We ran r2SCAN+rVV10 on Ba2AcN2Cl in Cm and found that its calculated density is 6.27 g/cm³, its energy relative to competing phases is 5 meV per atom and its cohesive energy E$_c$ is 4.75 eV atom⁻¹.
We ran DFT (r2SCAN) on Cu$_2$BeSiSe$_4$ in Pmn2$_1$ and found that its calculated density is 5.06 g/cm³, its energy relative to competing phases is 25 meV per atom and its cohesive energy E$_c$ is 3.79 eV atom⁻¹.
We ran r2SCAN+rVV10 on CeCl2F6 in C2/m, monoclinic and found that its calculated density is 3.62 g/cm³, its energy relative to competing phases is 121 meV per atom and its cohesive energy E$_c$ is 3.71 eV atom⁻¹.
When LiSrH$_2$Br in P4/nmm is calculated with DFT (r2SCAN), the calculated density is 3.08 g/cm³ and the cohesive energy E$_c$ is 2.93 eV atom⁻¹.
We ran r2SCAN+rVV10 on Cs$_2$AgSbTe$_4$ in I$\bar{4}$2m and found that its calculated density is 5.45 g/cm³, its energy relative to competing phases is 63 meV per atom and its cohesive energy E$_c$ is 2.77 eV atom⁻¹.
We ran DFT (r2SCAN) on BeAuScSe$_3$ in P$\bar{3}$m1 and found that its calculated density is 5.99 g/cm³, its energy relative to competing phases is 57 meV per atom and its cohesive energy E$_c$ is 4.24 eV atom⁻¹.
We ran DFT (r2SCAN) on WNiB$_2$ in Pmma and found that its calculated density is 11.79 g/cm³, its energy relative to competing phases is 138 meV per atom and its DOS(E$_F$) is 0.31 per eV per atom.
We ran r2SCAN+D4 on HoO(IO$_3$) in Pca2$_1$ and found that its calculated density is 7.17 g/cm³ and its energy relative to competing phases is -29 meV per atom.
When Li$_2$RuZn in Pmmm is calculated with DFT (r2SCAN), the calculated density is 5.58 g/cm³, the cohesive energy E$_c$ is 2.73 eV atom⁻¹ and the DOS(E$_F$) is 0.374 per eV per atom.
When RuBr$_2$F in Immm is calculated with r2SCAN+rVV10, the calculated density is 5.37 g/cm³, the energy relative to competing phases is 37 meV per atom, the cohesive energy E$_c$ is 3.49 eV atom⁻¹ and the DOS(E$_F$) is 0.58 per eV per atom.
We ran DFT (r2SCAN) on RbDyO$_2$ in R$\bar{3}$m and found that its calculated density is 6.81 g/cm³ and its energy relative to competing phases is -110 meV per atom.
When KOCN in R3m is calculated with DFT-LDA, the calculated density is 1.88 g/cm³.
When Rb2NaTlF6 in Fm-3m is calculated with DFT (r2SCAN), the calculated density is 5.01 g/cm³, the energy relative to competing phases is -26 meV per atom and the cohesive energy E$_c$ is 3.67 eV atom⁻¹.
We ran r2SCAN+rVV10 on PbGeS$_2$ in Pmc2$_1$ and found that its calculated density is 6.17 g/cm³, its energy relative to competing phases is 37 meV per atom and its cohesive energy E$_c$ is 3.81 eV atom⁻¹.
In experiments on ThGeTe (tetragonal), the density is 8.97 g/cm³ (powder, X-ray density). When ThGeTe in I4/mmm is calculated with r2SCAN+rVV10, the calculated density is 8.83 g/cm³, the cohesive energy E$_c$ is 5.46 eV atom⁻¹ and the DOS(E$_F$) is 0.20 per eV per atom.
When NaIn$_2$ in Imma is calculated with DFT (r2SCAN), the calculated density is 5.14 g/cm³, the energy relative to competing phases is -10 meV per atom, the cohesive energy E$_c$ is 2.20 eV atom⁻¹ and the DOS(E$_F$) is 0.32 per eV per atom.
We ran r2SCAN+rVV10 on In4SiS4 in I-4 and found that its calculated density is 4.24 g/cm³, its energy relative to competing phases is 83 meV per atom and its cohesive energy E$_c$ is 3.62 eV atom⁻¹.
In the lab, CaIn2S4 (spinel, Fd-3m) shows a density of 4.1 g/cm³. We ran DFT-LDA on CaIn$_2$S$_4$ in P$\bar{3}$m1 and found that its calculated density is 3.88 g/cm³.
When TiVH$_4$ in P4/mmm is calculated with DFT (r2SCAN), the calculated density is 4.15 g/cm³, the energy relative to competing phases is 2 meV per atom, the cohesive energy E$_c$ is 3.53 eV atom⁻¹ and the DOS(E$_F$) is 0.26 per eV per atom.
Measurements on ThSe2 (PbCl2 type, Pnma) find a density of 8.5 g/cm³ (X-ray density, X-ray diffraction). When ThSe$_2$ in P2$_1$/m is calculated with rev-vdW-DF2, the calculated density is 7.41 g/cm³ and the energy relative to competing phases is 35 meV per atom.
We ran DFT (r2SCAN) on Li2Cd2In in R-3m and found that its calculated density is 6.06 g/cm³, its energy relative to competing phases is 62 meV per atom and its DOS(E$_F$) is 0.25 per eV per atom.
We ran DFT (r2SCAN) on SrRh$_2$Si$_2$ in I4/mmm and found that its calculated density is 6.46 g/cm³, its energy relative to competing phases is -108 meV per atom, its cohesive energy E$_c$ is 5.39 eV atom⁻¹ and its DOS(E$_F$) is 0.26 per eV per atom.
When HoAuCd in P-62m is calculated with DFT (r2SCAN), the calculated density is 11.82 g/cm³, the energy relative to competing phases is -33 meV per atom and the DOS(E$_F$) is 0.57 per eV per atom.
We ran DFT (r2SCAN) on (H$_3$O)PbI$_3$ in R$\bar{3}$ and found that its calculated density is 4.35 g/cm³, its energy relative to competing phases is 13 meV per atom and its cohesive energy E$_c$ is 2.76 eV atom⁻¹.